According to HSE06, trigonal Sn2Li2CaSr (P-3m1, No. 164) has an electronic DOS in a window of about ±0.2 eV centered on the Fermi energy of 0.453 states/eV per atom, a GH of 23.73 GPa, a Hill-averaged Young's modulus of 56.94 GPa, a Poisson's ratio (Hill) of 0.200, a longitudinal wave velocity of the polycrystalline aggregate of 4.045 km s⁻¹ and an isotropic aggregate VS of 2.478 km s⁻¹.

According to MS-PBEl, MnNi3Ga2 (P-3m1) (+0.75% biaxial strain in the (0001) plane) has an electronic DOS in a window of about ±0.2 eV centered on the Fermi energy of 0.593 states/eV per atom, a spin polarisation of the electronic states near the Fermi level of -25.86 % and a maximum local spin moment of 3.726 μ_B.

According to r²SCAN, tetragonal Ga2CoNb (P4/mmm, No. 123) (-1% uniaxial strain along [100]) has an electronic DOS in a window of about ±0.2 eV centered on the Fermi energy of 0.398 states/eV per atom, a mean Fermi velocity ⟨vF⟩ of 5.000 10⁵ m/s, a spin polarisation of the electronic states near the Fermi level of -1.27 %, a maximum local spin moment of 0.796 μ_B, an E_strain of 0.838 meV per atom and a uniaxial stress (tension positive) of -1.958 GPa.

At the PBEsol level, tetragonal AuPd2Sc3 (P4/mmm, No. 123) shows an electronic DOS in a window of about ±0.2 eV centered on the Fermi energy of 0.748 states/eV per atom.

According to PBEsol, hexagonal CuYP (P-62m, No. 189) (on the lattice of YRuP) has an electronic DOS in a window of about ±0.2 eV centered on the Fermi energy of 0.827 states/eV per atom.

According to WC, Ti2AlC (R3m) has an electronic DOS in a window of about ±0.2 eV centered on the Fermi energy of 0.358 states/eV per atom and a mean Fermi velocity ⟨vF⟩ of 4.005 10⁵ m/s.

At the SCAN level, GaAl3N3As (P3m1) shows an electronic DOS in a window of about ±0.2 eV centered on the Fermi energy of 0.111 states/eV per atom.

At the vdW-DF-cx level, Au3Ag (Pmm2) (at 3 GPa) shows an electronic DOS in a window of about ±0.2 eV centered on the Fermi energy of 0.333 states/eV per atom and a mean Fermi velocity ⟨vF⟩ of 10.08 10⁵ m/s.

At the LDA+SOC level, tetragonal MoW4C4 (I4/m, No. 87) (on the lattice of Ta4MoC4) shows an electronic DOS in a window of about ±0.2 eV centered on the Fermi energy of 0.504 states/eV per atom.

At the SG4 level, CaIrSn3 (I4mm) shows an electronic DOS in a window of about ±0.2 eV centered on the Fermi energy of 0.366 states/eV per atom.

At the r2SCAN+rVV10 level, hexagonal WTaSe2Te2 (P-6m2, No. 187) shows an electronic DOS in a window of about ±0.2 eV centered on the Fermi energy of 0.649 states/eV per atom.

At the HSE06 level, Ba2Au (Amm2) shows an electronic DOS in a window of about ±0.2 eV centered on the Fermi energy of 0.720 states/eV per atom and a mean Fermi velocity ⟨vF⟩ of 4.198 10⁵ m/s.